DFT results

Compound	Space group	Case	Functional	Remark	Result
monoclinic HfO2	-	substitutional scandium impurity at the hafnium site adjacent to a substitutional tantalum impurity at the hafnium site, charge +1, spin 1/2, about C1 symmetry, nucleus: Hf with 7 O at 2.04 to 2.21 Å, 2.14 Å from the atom with the most spin	PBEsol on HSE06 geometries	the isotropic part lacks core polarization	¹⁷⁷Hf Fermi contact hyperfine interaction -13.1 MHz; axial part (A∥ − A_iso)/2 of the ¹⁷⁷Hf hyperfine tensor -0.40 MHz
reaction Rh(C2H4)2(Cp)* → Rh(C2H4)2* + (Cp)* on Rh(100)	-	-	rev-vdW-DF2	the barrier may be too low, as DFT didn't follow the whole path	transition-state Rh–C bond length for the bond being broken 2.81 Å; ν_imag of the transition state (magnitude, slab frozen) 18 cm^-1; net charge on the adsorbate at the saddle point (Bader partitioning) -0.24 e; E_ZPE(TS) − E_ZPE(IS) 0.00 eV
2×1-reconstructed, hydrogen-passivated silicon (001) surface under −1.5% epitaxial strain	-	neutral In atom on Si's site, 2.29 nm² supercell	r²SCAN+rVV10	its k-points omit Γ, so the gap may be too wide	highest occupied level of the slab (with In in the sixth atomic layer, relative to vacuum) -4.88 eV; lowest unoccupied level of the slab (with In in the sixth atomic layer, relative to vacuum) -4.73 eV; highest occupied level of the slab (with In in the ninth atomic layer, relative to vacuum) -4.82 eV; lowest unoccupied level of the slab (with In in the ninth atomic layer, relative to vacuum) -4.71 eV
amorphous Hf2Si2O5N2 network	-	reaction Si-N + HBr → Si-Br + H-N of one molecule with one Si-N bond, for a single 1.78 Å bond selected for its low transition-state energy, attacked Si coordinated by 2 O and 2 N, leaving N by 1 Si and 3 Hf at 98°, 112° and 136° to that bond	rev-vdW-DF2 on r²SCAN+rVV10 geometries	the same calculation in r2SCAN+rVV10 missed its lab check on reaction energies; a learned potential made the glass; other bonds change too; the search is unsure in glasses with a metal	ΔE_rxn (vs. free molecule + empty glass, negative = favourable) 0.48 eV
β-Si3N4(0001) covered with NH2 (6.0 nm⁻²) and NH (6.0 nm⁻²)	-	band of the bend of NH bonded to Ru and Si (mixed with the bend of CH bonded to two C and Ru; the higher in wavenumber of 2 such; one mode per cell) at the reacting site after the step N-H* + RuCp2 → N-Ru(C5H5)* + CpH, cell area 1.5 nm²	HSE06-D3(BJ)	such values missed their lab check in r2SCAN+rVV10; the product may have lower forms	harmonic normal-mode frequency 1045 cm^-1
adsorbed SiI2 on Si-terminated Mo3Si(110) carrying 5.9 pre-adsorbed O per nm²	-	surface cell area 1.35 nm²	optB88-vdW//rev-vdW-DF2	the same calculation in rev-vdW-DF2 missed its lab check on clean surfaces; the layer rearranges into a higher form than its reference, and a lower one may exist; an adsorbed state may be short-lived	E_ads (negative if bound) -2.29 eV; change in E_ads with respect to the pristine surface (positive = less strongly bound) 0.61 eV
amorphous HfSiO4 network	-	reaction Si-O + H2S → Si-SH + H-O of one molecule with one Si-O bond, one site chosen for a low-lying TS, bond length 1.63 Å, attacked Si neighbors: 4 O, leaving O neighbors: 1 Si + 1 Hf, Si–O–Hf angle: 121°	PBE0-D3(BJ) on r²SCAN+rVV10 geometries	not checked against measurements; a learned potential made the glass; other bonds change too; the search is unsure in glasses with a metal	initial-state energy (molecule next to the bond) referenced to the free gas and the bare glass -0.64 eV
amorphous In-Zn mixed oxide with a molar In-to-Zn ratio of 1:2	-	In atom (with a share of the trapped electrons; neighbours O at 2.22, 2.23 and 2.26 Å; nearest metal Zn at 2.87 Å; 4.03 Å from the defect) at an O vacancy holding one H (charge -1; as H on metal; the missing O was bonded to 4 Zn; nearest metals Zn at 1.7 Å, Zn at 1.8 Å, Zn at 2.3 Å, Zn at 3.2 Å and Zn at 3.4 Å)	DFT-r2SCAN	such values missed their lab check, which had only other elements; a learned potential made the glass; it may ionize in a larger cell; metals trap two of the electrons, and in HSE06 such forms are almost never as stable as charge +1; includes a lasting rearrangement of the glass; the sign means little, as η is near 1	¹¹⁵In nuclear quadrupole coupling constant (C_Q) -232 MHz; quadrupolar asymmetry parameter ηQ 0.94
AlN(0001), with NH2 on three in four of the top Al atoms and NH3 on the rest, then modified (NH2 replaced by F: 1.0 per nm²)	-	recoil ejection of AlF from the surface, outward-normal kick to AlF (3× Al-N surface bonds, Al at −2.52 Å relative to the highest atom), 1.00 nm² cell area, 0 K, one trajectory, 15.69 eV recoil, fragment comprising the kicked atoms and ligands that remained bound to them, less any that dissociated	r²SCAN molecular dynamics	may be off, as the trajectory didn't conserve energy well	Δz of the departing fragment at 6.7 fs 0.53 Å; Δz of the departing fragment at 13.72 fs 1.04 Å; Δz of the departing fragment at 21.63 fs 1.51 Å; Δz of the departing fragment at 33.61 fs 2.05 Å; Δz of the departing fragment at 48.61 fs 2.54 Å; Δz of the departing fragment at 66.61 fs 3.02 Å
corundum (Al2O3)	-	substitutional zinc impurity at the aluminum site adjacent to a vacant aluminum site, charge -1, spin 3/2, about C1 symmetry, nucleus: Al with 6 O at 1.82 to 2.00 Å, 3.71 Å from the atom with the most spin, mean of 2 alike	PBEsol on HSE06 geometries	the ground state is unsure	²⁷Al CQ 3.51 MHz; spin-up minus spin-down electron count in the atom's Voronoi cell -0.003 electrons
monoclinic Ga2O3	-	substitutional lead impurity at the gallium site, charge 0, spin 1/2, on the Ga site with 6 O at a mean 2.00 Å, about Cs symmetry, nucleus: O with 2 Ga at 1.81 Å and 1 Pb at 2.19 Å, 2.19 Å from the atom with the most spin	DD-PBE0 on HSE06 geometries	this charge is never the stable one	isotropic ¹⁷O HFCC -120 MHz; anisotropic ¹⁷O hyperfine coupling constant b (A∥ = a + 2b) -16.3 MHz; ¹⁷O NQCC 6.42 MHz; spin-up minus spin-down electron count in the atom's Voronoi cell 0.105 electrons
low-cristobalite SiO2 (101) facet terminated by single silanols at 4.9/nm²	-	C atom (in C2H6OSSb; bonded to 3 H and C) of the adsorbed product of the step O-Sb(OEt)2* + H2S → O-Sb(OEt)(SH)* + EtOH (earlier: Sb(OEt)3 binds at O-H and loses OEt as EtOH), areal coverage of 0.61 per square nanometer	HSE06 ΔSCF on r²SCAN+rVV10 geometries	not checked against measurements; the product may have lower forms; less sure, as electrons probably drifted into a level that the hole pulls down	core-level C 1s binding-energy shift (relative to C bonded to 3 H and C in gaseous Sb(OEt)3) -0.13 eV
monoclinic ZrO2	-	substitutional gallium impurity at the zirconium site adjacent to a substitutional nitrogen impurity at the oxygen site, charge +4, at a 3-fold site of O, C1 symmetry, local vibrational mode: the 3rd highest of 3	DFT-r2SCAN	its lab check passed, but had no case like this; the structure may be metastable in r2SCAN; may lie within the host's longitudinal optical band	mode frequency (harmonic) 840 cm^-1; harmonic vibrational frequency with the defect's ¹⁴N replaced by ¹⁵N 834 cm^-1
GaN	-	iridium interstitial, charge state +2, total spin 1/2, point group approx. Cs	DD-PBE0 on HSE06 geometries	this charge is never the stable one	total net spin on gallium atoms 0.03 electrons; total net spin on iridium atoms 0.51 electrons; total net spin on nitrogen atoms 0.46 electrons
4H-SiC	P63mc	Ir on C's site, 4H polytype, quasi-cubic (k) C site, charge -1, Ir relaxed off the site, no free-carrier scattering, 1e20 defects/cm³	HSE06 (partly with r²SCAN force constants) + T-matrix and Boltzmann transport	the same calculation in r2SCAN missed its lab check on dopants that give free carriers; the defect's scattering is probably a little low; from a small supercell, whose images affect the defect strongly	lattice thermal conductivity perpendicular to the c axis at 300 K 119 W/(m K); lattice thermal conductivity along the c axis at 300 K 108 W/(m K)
the reaction MoO2Br2* → MoO2Br* + Br* on Mo(321) precovered with 6.3 Br per nm²	-	1.11 nm² cell	harmonic transition-state theory on RPBE//rev-vdW-DF2	the saddle has no imaginary mode on a rigid slab; the layer rearranges into a higher form than its reference, and a lower one may exist; may be too fast, as any rise to the separated fragments isn't counted	base-10 logarithm of the reaction probability per incident gas molecule at 300 °C, if not blocked by the layer -3.0
adsorbed Ni(CO)4 on NiSi(111) (mixed Ni/Si termination, N(CH3)2 precoverage 2.6 nm⁻²)	-	surface cell area 1.16 nm²	RPBE//rev-vdW-DF2	the same calculation in rev-vdW-DF2 missed its lab check on clean surfaces	E_ads (negative if bound) 0.22 eV
low-density amorphous structure of InGaZnO4 at 5.53 grams per cubic centimetre	-	In atom (neighbours O at 2.12, 2.14, 2.16, 2.17 and 2.32 Å; nearest metal Zn at 3.07 Å; 5.14 Å from the defect) at an O vacancy with one H 2.6 Å away (charge 0; as H on metal; the missing O was bonded to 4 In; the metals nearest to the vacant site are In at 2.1 Å, In at 2.2 Å, In at 2.6 Å, In at 2.7 Å and Ga at 3.6 Å)	LAK on r²SCAN geometries	a learned potential made the glass; this form is never the stable one in HSE06	site-projected s spin magnetisation (PAW sphere) 0.000 electrons; p component of the local spin magnetization in the PAW sphere -0.001 electrons; on-site d spin population (PAW sphere) 0.000 electrons
a-InGaZnO (In:Ga:Zn = 5:1:6)	-	Zn atom (bonded to 4 O; 2.70 Å from the defect) at interstitial H (charge -1; as a hydroxyl; nearest metals Zn at 2.2 Å, Zn at 2.4 Å, In at 2.5 Å, Zn at 2.7 Å and In at 2.7 Å)	HSE06 on r²SCAN geometries	such values missed their lab check; a learned potential made the glass; it may ionize in a larger cell; metals trap two of the electrons, and in HSE06 such forms are almost never as stable as charge +1	⁶⁷Zn quadrupole coupling C_Q (eQV_zz/h) 36.2 MHz
a Si vacancy near the interface of SiO2 on 4H-SiC(1-100)	-	1.0 Å into the 4H-SiC from interface 1, at a site bonded to 3 C + 1 O	DFT-HSE06	one site in one model; the defect moves or rebonds away from this site; includes a wider rearrangement of the stack; its rebonding leaves an atom further out short of a bond; not converged with the cell's size; this method missed its lab check	effective Hubbard correlation energy U of the defect at charge -1 1.47 eV; effective Hubbard correlation energy U of the defect at charge -2 0.04 eV
Sc-doped rutile TiO2 with 2 Sc replacing Ti and 1 O vacancy per 24 formula units	-	lowest-energy configuration found, zero stress, space group P1	r²SCAN+rVV10	not checked against measurements	normalized projection of the VBM onto O atoms 0.98; Ti-projected weight of the conduction band edge 0.94; O-projected weight of the conduction band edge 0.05
Si(100)-(2×1):F with one F per dimer Si atom	-	one impact of a neutral 50 eV Ar atom, incident at 75° from the normal, on a line that passes 1.24 Å from F 1.5 Å above the top and 0.74 Å from F 1.5 Å above the top, slab at 0 K	r²SCAN molecular dynamics	not checked against measurements; one trajectory, not a mean	count of broken slab bonds among the remaining atoms after relaxation 2; post-relaxation number of new bonds between the remaining slab atoms 2
Mn at the Σ9 (114)[1-10] symmetric tilt grain boundary in fcc Ir	-	Ir-site substitution, solute areal density 0.8 nm⁻²	r²SCAN + Landauer transport	this method missed its lab check on pure metals' clean boundaries; a lower structure may exist; what a magnetic solute adds depends strongly on the functional; may not be converged	RA of the spin-up channel alone 1.15 fΩ m²; RA_↓ 1.16 fΩ m²
ZrO2, tetragonal, S.G. P42/nmc, cation sites 6.25% Ca and 12.5% Nb	-	zero pressure, one Zr26Nb4Ca2O64 SQS	r²SCAN+rVV10	-	cell volume per cation 33.88 Å^3